Computed values

Sr3Nb2TiO9 in P-3m1 | DFT (r2SCAN) | calculated density 5.560 g/cm3 | ⟨dNN⟩ 2.154 Å | lattice parameter along the a axis 5.649 Å | unit-cell edge length c 6.922 Å | mean distance between the strontium site and the 12 closest atoms 2.825 Å
tetragonal Co4PbSrC4 in I422, tetragonal | PBEsol+DMFT | largest long-lived d-shell local moment in the paramagnetic state 0.162 μB | maximum instantaneous local moment of a d shell 1.422 μB | m*/m_band 1.243
zirconium silicon telluride, two-dimensional structure, εxx = +3%, other strain components zero, x ∥ shortest lattice vector | DFT (r2SCAN) | σ2D (uniaxial, tensile positive) 5.205 N/m
monoclinic Cu4AgRu3 in P2/m, monoclinic, fixed Co3AgCu4 cell | DFT (r2SCAN) | computed band gap Eg 0.00 eV
orthorhombic PdLa4O8 in Cmmm, orthorhombic | DFT-PBEsol | volume 13.9 A^3/atom
tetragonal Fe3MnSe4 in P-42m, tetragonal | DFT (r2SCAN) | largest atomic spin magnetic moment 3.839 μB
SnTe in P63/mmc | DFT (r2SCAN) | heat of formation -0.20 eV per atom [experimental value: SnTe (Fm-3m): formation enthalpy = -15.04 kcal/mol]
rhombohedral HgB2GeO6 in R-3, rhombohedral, ε_biax = -2.25% in the (11-20) plane, all other strains zero | DFT-PBEsol | computed band gap Eg 2.39 eV
tetragonal strontium copper tungstate in I4/m, tetragonal | r2SCAN+rVV10 | N(E) within ~0.2 eV of EF 0.288 states/eV per atom
monoclinic GaAl3Zn2Te8 in C2, monoclinic | LAK | computed Eg^dir 2.174 eV
YNi2In in P63/mmc | DFT (r2SCAN) | lattice parameter along the a axis 4.370 Å | unit-cell edge length c 8.532 Å | calculated density 7.556 g/cm3 | ⟨dNN⟩ 2.660 Å
rhombohedral Cd4MgS2Se3 in R3m, rhombohedral | DFT (r2SCAN) | lattice parameter along the a axis 4.233 Å | unit-cell edge length c 52.03 Å | calculated density 4.782 g/cm3 | ⟨dNN⟩ 2.573 Å
tetragonal NbHf2Ge2 in P4/mbm, tetragonal | MACE-MPA-0 (machine-learned potential) | bulk modulus B 153 GPa
hexagonal PdSr3 in P6_322, hexagonal | hybrid DFT (HSE06) | volume 44.0 A^3/atom
tetragonal GaNiSc2 in P4/mmm, tetragonal | DFT-PBEsol (remark: doubtful: differences from other cells or methods may come from unequal k-meshes, smearings or other settings) | arithmetic mean of the Voigt and Reuss shear moduli 45.09 GPa | modulus of elasticity (Hill average) 117.7 GPa | second-order elastic constant C11 148.7 GPa | second-order elastic constant C12 72.66 GPa | second-order elastic constant C13 84.59 GPa | second-order elastic constant C33 123.2 GPa
orthorhombic Bi2Ba2O5 in Ima2, orthorhombic | DFT (r2SCAN) | volume 19.7 A^3/atom
triclinic Ga3ScLa4O12 in P-1, triclinic | hybrid DFT (HSE06) | computed Eg^dir 6.182 eV | arithmetic mean of the Voigt and Reuss shear moduli 87.24 GPa | modulus of elasticity (Hill average) 224.3 GPa | isotropic Poisson ratio (VRH) 0.285 | vL (polycrystal) 6.519 km s⁻¹ | transverse sound velocity vt of the polycrystalline aggregate 3.573 km s⁻¹
trigonal Bi2Zn2Ba in P-3m1, trigonal | BEEF-vdW (remark: without LO-TO splitting) | highest Γ-point phonon frequency 122 1/cm
tetragonal tetraiodomethane in I-42m, tetragonal, uniaxial strain ε = -1.6% along [110] | r2SCAN+D3(BJ) | E_strained − E_unstrained 0.426 meV atom⁻¹ | uniaxial normal stress (compression negative) -0.195 GPa
Ag5Li4 in I4/mmm, on the lattice of Ag5Cu4 | DFT (r2SCAN) | ⟨dNN⟩ 2.657 Å | average distance from the Li site to its first coordination shell 2.711 Å
rhombohedral LaSiO in R-3m, rhombohedral | DFT (r2SCAN) | heat of formation -2.34 eV per atom
CSe in Pnma | r2SCAN+D3(BJ) (remark: doubtful) | direction-averaged hole mass mh (harmonic mean) 2.130 m_e
RbAlSbH in P63mc | hybrid DFT (HSE06) | calculated density 3.536 g/cm3 | ⟨dNN⟩ 2.215 Å | lattice parameter along the a axis 4.405 Å | unit-cell edge length c 13.15 Å | mean distance between the antimony site and the 3 closest atoms 2.697 Å
Rh5Ag3 in Pmm2, on the lattice of Co5Ag3 | PBEsol+DMFT | largest long-lived d-shell local moment in the paramagnetic state 0.196 μB | maximum instantaneous local moment of a d shell 1.298 μB | m*/m_band 1.256